Computed values

With PET-OMAD-S (machine-learned potential), we obtain for Sn2BO3Br [P321] a Hill-averaged shear modulus GH of 16.73 GPa, a Hill-averaged Young's modulus of 43.61 GPa, a second-order elastic constant C11 of 79.10 GPa, a second-order elastic constant C12 of 48.33 GPa, a second-order elastic constant C13 of 17.88 GPa and a second-order elastic constant C33 of 40.68 GPa. With PET-OMAD-S (machine-learned potential), we obtain for Nb3Mo2 [I4/mmm] a Hill-averaged shear modulus GH of 54.61 GPa, a Hill-averaged Young's modulus of 149.3 GPa, a second-order elastic constant C11 of 301.2 GPa, a second-order elastic constant C12 of 133.7 GPa, a second-order elastic constant C13 of 129.5 GPa and a second-order elastic constant C33 of 301.0 GPa. Calculations on Sr6GeO8 [Fm-3m] with rigid-ion Morse (force field) yield a Hill-averaged shear modulus GH of 45.54 GPa, a Hill-averaged Young's modulus of 114.2 GPa, a second-order elastic constant C11 of 152.8 GPa, a second-order elastic constant C12 of 39.68 GPa, a second-order elastic constant C44 of 39.40 GPa and an isotropic Poisson ratio (VRH) of 0.254. With DFT-PBEsol, we obtain for Ruddlesden-Popper Rb3Cd2Cl7 a Hill-averaged shear modulus GH of 10.34 GPa, a Hill-averaged Young's modulus of 27.32 GPa, a second-order elastic constant C11 of 49.82 GPa, a second-order elastic constant C12 of 12.23 GPa and a second-order elastic constant C13 of 15.19 GPa. With SevenNet-l3i5 (machine-learned potential), we obtain for HfTaMoRu [P4mm] a Hill-averaged shear modulus GH of 31.53 GPa, a Hill-averaged Young's modulus of 89.37 GPa, a second-order elastic constant C11 of 253.4 GPa, a second-order elastic constant C12 of 177.4 GPa, a second-order elastic constant C13 of 154.4 GPa and a second-order elastic constant C33 of 184.3 GPa. With PET-OMAD-S (machine-learned potential), we obtain for ordered ZnS0.5Te0.5 [P3m1] a Hill-averaged shear modulus GH of 26.29 GPa, a Hill-averaged Young's modulus of 68.67 GPa, a second-order elastic constant C11 of 98.92 GPa, a second-order elastic constant C12 of 43.84 GPa, a second-order elastic constant C13 of 31.81 GPa and a second-order elastic constant C33 of 118.7 GPa. Calculations on Cu3NbSe2Te2 [Cmm2] with DFT-PBEsol yield a Hill-averaged shear modulus GH of 24.71 GPa, a Hill-averaged Young's modulus of 61.16 GPa, an isotropic Poisson ratio (VRH) of 0.237, a speed of sound (longitudinal, polycrystalline) of 3.418 km/s and an isotropic aggregate VS of 2.006 km/s. With DFT-PBEsol, we obtain for ScIn2N3 [P3m1] a Hill-averaged shear modulus GH of 48.24 GPa, a Hill-averaged Young's modulus of 129.8 GPa, a second-order elastic constant C11 of 228.8 GPa, a second-order elastic constant C12 of 109.6 GPa and a second-order elastic constant C13 of 86.98 GPa. Calculations on ordered Sn0.25Ge0.125Si0.625 [Cmm2] with PET-OMAD-S (machine-learned potential) yield a Hill-averaged shear modulus GH of 33.93 GPa, a Hill-averaged Young's modulus of 87.47 GPa, an isotropic Poisson ratio (VRH) of 0.289, an empirically predicted hardness HV of 5.124 GPa, a speed of sound (longitudinal, polycrystalline) of 5.362 km/s and an isotropic aggregate VS of 2.922 km/s. With PET-OMAD-S (machine-learned potential), we obtain for In4AlAs5 [R3m] a Hill-averaged shear modulus GH of 26.04 GPa, a Hill-averaged Young's modulus of 67.47 GPa, a second-order elastic constant C11 of 95.21 GPa, a second-order elastic constant C12 of 36.78 GPa, a second-order elastic constant C13 of 31.74 GPa and a second-order elastic constant C33 of 103.2 GPa. Calculations on eta-Ti3N2 [R-3m] with MACE-MPA-0 (machine-learned potential) yield a Hill-averaged shear modulus GH of 74.97 GPa, a Hill-averaged Young's modulus of 199.9 GPa, a second-order elastic constant C11 of 406.0 GPa, a second-order elastic constant C12 of 90.95 GPa, a second-order elastic constant C13 of 101.8 GPa and a second-order elastic constant C33 of 397.8 GPa. Calculations on AgPt2Cu [Pmmm] with EAM (force field) yield a Hill-averaged shear modulus GH of 60.19 GPa, a Hill-averaged Young's modulus of 164.8 GPa, an isotropic Poisson ratio (VRH) of 0.369, a speed of sound (longitudinal, polycrystalline) of 4.202 km/s, an isotropic aggregate VS of 1.913 km/s and a θD^el of 265.3 K. With N12, we obtain for HfZrNiS4 [Cm] a Hill-averaged shear modulus GH of 45.35 GPa, a Hill-averaged Young's modulus of 114.2 GPa, a highest zone-center phonon frequency of the computed cell of 390.2 cm⁻¹, a Zr2NiS4–Hf2NiS4 mixing energy (Cm endmembers as reference) of 2.587 meV per atom, an isotropic Poisson ratio (VRH) of 0.258 and a speed of sound (longitudinal, polycrystalline) of 4.846 km/s. Calculations on Pd5GaSe [P4/mmm] with PET-MAD-S 1.6 (machine-learned potential) yield a Hill-averaged shear modulus GH of 45.66 GPa, a Hill-averaged Young's modulus of 122.5 GPa, a second-order elastic constant C11 of 172.1 GPa, a second-order elastic constant C12 of 107.3 GPa, a second-order elastic constant C13 of 105.6 GPa and a second-order elastic constant C33 of 177.2 GPa. Calculations on Ge3Ga3Sb3SeS2 [P31m] with rVV10 yield a Hill-averaged shear modulus GH of 18.31 GPa, a Hill-averaged Young's modulus of 46.30 GPa, a highest zone-center phonon frequency of the computed cell of 267.8 cm⁻¹, a GeGaSbSe–GeGaSbS mixing energy (P3m1 endmembers as reference) of -1.190 meV per atom and an isotropic Poisson ratio (VRH) of 0.265. With SevenNet-0+D3(BJ) (machine-learned potential), we obtain for MgCdZn2Te2S2 [Cm] a Hill-averaged shear modulus GH of 13.10 GPa, a Hill-averaged Young's modulus of 36.28 GPa, a highest zone-center phonon frequency of the computed cell of 341.2 cm⁻¹, a MgCdZn2S4–MgCdZn2Te4 mixing energy (Cm endmembers as reference) of 42.58 meV per atom, an isotropic Poisson ratio (VRH) of 0.385 and a speed of sound (longitudinal, polycrystalline) of 3.851 km/s. With DFT-PBEsol, we obtain for InSbTeO6 [P312] a Hill-averaged shear modulus GH of 23.67 GPa, a Hill-averaged Young's modulus of 62.27 GPa, a second-order elastic constant C11 of 173.1 GPa, a second-order elastic constant C12 of 92.49 GPa, a second-order elastic constant C13 of 29.28 GPa and a second-order elastic constant C33 of 36.78 GPa. With PET-MAD-S 1.6+D3(BJ) (machine-learned potential), we obtain for ZnGa2Se2Te2 [P1] a Hill-averaged shear modulus GH of 25.25 GPa, a Hill-averaged Young's modulus of 62.47 GPa, a highest zone-center phonon frequency of the computed cell of 239.5 cm⁻¹, an isotropic Poisson ratio (VRH) of 0.237, a speed of sound (longitudinal, polycrystalline) of 3.661 km/s and an isotropic aggregate VS of 2.149 km/s. Calculations on MgCdZn [Imma] with MACE-MPA-0 (machine-learned potential) yield a Hill-averaged shear modulus GH of 18.34 GPa, a Hill-averaged Young's modulus of 48.94 GPa, an isotropic Poisson ratio (VRH) of 0.334, a speed of sound (longitudinal, polycrystalline) of 3.602 km/s, an isotropic aggregate VS of 1.797 km/s and a θD^el of 222.2 K. Calculations on Rb2TlInBr4 [P2/m] with DFT-PBEsol yield a Hill-averaged shear modulus GH of 6.83 GPa, a Hill-averaged Young's modulus of 18.11 GPa, an isotropic Poisson ratio (VRH) of 0.326, a speed of sound (longitudinal, polycrystalline) of 2.429 km/s and an isotropic aggregate VS of 1.235 km/s. Calculations on ZnScGaS3Te [P1] with MACE-MPA-0+D3(BJ) (machine-learned potential) yield a Hill-averaged shear modulus GH of 12.23 GPa, a Hill-averaged Young's modulus of 33.21 GPa, a highest zone-center phonon frequency of the computed cell of 339.6 cm⁻¹, an isotropic Poisson ratio (VRH) of 0.357, a speed of sound (longitudinal, polycrystalline) of 3.759 km/s and an isotropic aggregate VS of 1.771 km/s. Calculations on Al4N3P [Pmm2] with DFT-HSE06 yield a Hill-averaged shear modulus GH of 95.66 GPa, a Hill-averaged Young's modulus of 240.0 GPa, an isotropic Poisson ratio (VRH) of 0.254, an empirically predicted hardness HV of 14.44 GPa, a speed of sound (longitudinal, polycrystalline) of 9.770 km/s and an isotropic aggregate VS of 5.607 km/s. With DFT-PBEsol, we obtain for Mo6PtGa [Pm-3] a Hill-averaged shear modulus GH of 123.4 GPa, a Hill-averaged Young's modulus of 321.1 GPa, a second-order elastic constant C11 of 508.6 GPa, a second-order elastic constant C12 of 150.2 GPa, a second-order elastic constant C44 of 95.71 GPa and an isotropic Poisson ratio (VRH) of 0.301. With MACE-MPA-0 (machine-learned potential), we obtain for Sc4GeSe2P [P2/m] a Hill-averaged shear modulus GH of 55.00 GPa, a Hill-averaged Young's modulus of 131.4 GPa, an isotropic Poisson ratio (VRH) of 0.195, a speed of sound (longitudinal, polycrystalline) of 5.660 km/s, an isotropic aggregate VS of 3.486 km/s and a θD^el of 420.2 K.